Computed values

V6WMo3 (P21/m) / r²SCAN / V_zz(W): 2.82 ×10²¹ V/m² / asymmetry parameter of the electric field gradient at W: 0.13
Sn2NiSc (Cmcm) / r²SCAN / V_zz(Sc): 2.44 ×10²¹ V/m² / asymmetry parameter of the electric field gradient at Sc: 0.36 / magnitude of the Sc quadrupole coupling constant: 13.0 MHz / maximum scandium nuclear quadrupole resonance (NQR) frequency: 2.74 MHz / V_zz(Ni): 1.49 ×10²¹ V/m² / asymmetry parameter of the electric field gradient at Ni: 0.53
TlMnZrTe3 (Cmcm) / r2SCAN+rVV10 / V_zz(Zr): -1.62 ×10²¹ V/m² / asymmetry parameter of the electric field gradient at Zr: 0.53 / magnitude of the Zr quadrupole coupling constant: 6.88 MHz / maximum zirconium nuclear quadrupole resonance (NQR) frequency: 1.97 MHz
Fe2SrGe2 (C2/m) / r²SCAN / V_zz(Ge): 9.87 ×10²¹ V/m² / asymmetry parameter of the electric field gradient at Ge: 0.02 / magnitude of the Ge quadrupole coupling constant: 46.8 MHz / maximum germanium nuclear quadrupole resonance (NQR) frequency: 7.80 MHz
ScSeBr (Pmmn) / r2SCAN+rVV10 / V_zz(Br): -11.6 ×10²¹ V/m² / asymmetry parameter of the electric field gradient at Br: 0.24 / magnitude of the Br quadrupole coupling constant: 86.7 MHz / maximum bromine nuclear quadrupole resonance (NQR) frequency: 43.8 MHz
antiperovskite Ca3GeN / r²SCAN / V_zz(Ca): -9.25 ×10²¹ V/m² / asymmetry parameter of the electric field gradient at Ca: 0.00 / magnitude of the Ca quadrupole coupling constant: 9.12 MHz / maximum calcium nuclear quadrupole resonance (NQR) frequency: 1.95 MHz / V_zz(Ge): 0.00 ×10²¹ V/m² / V_zz(N): 0.00 ×10²¹ V/m²
Pd4LaCa (F-43m) / r²SCAN / V_zz(Ca): 0.00 ×10²¹ V/m² / V_zz(La): 0.00 ×10²¹ V/m² / V_zz(Pd): -11.4 ×10²¹ V/m² / asymmetry parameter of the electric field gradient at Pd: 0.00 / magnitude of the Pd quadrupole coupling constant: 182 MHz / maximum palladium nuclear quadrupole resonance (NQR) frequency: 54.5 MHz
C4H15NO12Si5 (P21) / r2SCAN+rVV10 / V_zz(N): -0.43 ×10²¹ V/m² / asymmetry parameter of the electric field gradient at N: 0.55 / magnitude of the N quadrupole coupling constant: 0.212 MHz / maximum nitrogen nuclear quadrupole resonance (NQR) frequency: 0.188 MHz
SnZr4S8 (R-3m) / r²SCAN / V_zz(Sn): -2.40 ×10²¹ V/m² / asymmetry parameter of the electric field gradient at Sn: 0.00
Ni5CaAs2 (Immm) / r²SCAN / V_zz(Ca): 1.27 ×10²¹ V/m² / asymmetry parameter of the electric field gradient at Ca: 0.32 / magnitude of the Ca quadrupole coupling constant: 1.25 MHz / maximum calcium nuclear quadrupole resonance (NQR) frequency: 0.265 MHz / V_zz(As): 6.44 ×10²¹ V/m² / asymmetry parameter of the electric field gradient at As: 0.24
Sn2GaY (P4/mmm) / r²SCAN / V_zz(Sn): 14.3 ×10²¹ V/m² / asymmetry parameter of the electric field gradient at Sn: 0.53
TcLa3O7 (Cmcm) / r²SCAN / V_zz(Tc): -8.55 ×10²¹ V/m² / asymmetry parameter of the electric field gradient at Tc: 0.11 / magnitude of the Tc quadrupole coupling constant: 26.7 MHz / maximum technetium nuclear quadrupole resonance (NQR) frequency: 4.44 MHz
LaSc2In2 (P4/mbm) / r²SCAN / V_zz(La): 18.5 ×10²¹ V/m² / asymmetry parameter of the electric field gradient at La: 0.00 / magnitude of the La quadrupole coupling constant: 91.9 MHz / maximum lanthanum nuclear quadrupole resonance (NQR) frequency: 19.7 MHz / V_zz(Sc): 0.47 ×10²¹ V/m² / asymmetry parameter of the electric field gradient at Sc: 0.81
TiAlSr2S5 (Cmc21) / r²SCAN / V_zz(Al): -1.41 ×10²¹ V/m² / asymmetry parameter of the electric field gradient at Al: 0.82 / magnitude of the Al quadrupole coupling constant: 4.99 MHz / maximum aluminum nuclear quadrupole resonance (NQR) frequency: 1.36 MHz / V_zz(Ti): 6.02 ×10²¹ V/m² / asymmetry parameter of the electric field gradient at Ti: 0.19
CuMn2Ti3 (P4/mmm) / r²SCAN / V_zz(Mn): -0.14 ×10²¹ V/m² / asymmetry parameter of the electric field gradient at Mn: 0.00 / magnitude of the Mn quadrupole coupling constant: 1.09 MHz / maximum manganese nuclear quadrupole resonance (NQR) frequency: 0.326 MHz / V_zz(Cu): -0.92 ×10²¹ V/m² / asymmetry parameter of the electric field gradient at Cu: 0.00
GaBaLiAs2 (C2/m) / r²SCAN / V_zz(Li): 0.056 ×10²¹ V/m² / asymmetry parameter of the electric field gradient at Li: 0.62 / magnitude of the Li quadrupole coupling constant: 0.054 MHz / maximum lithium nuclear quadrupole resonance (NQR) frequency: 0.029 MHz / V_zz(Ba): -5.36 ×10²¹ V/m² / asymmetry parameter of the electric field gradient at Ba: 0.66